Computed values

PBEsol predicts that neutral interstitial hydrogen in rutile-type iridium dioxide (supercell size: 24 atoms, chemical potential limit: Ir-rich) has a formation energy of 0.10 eV.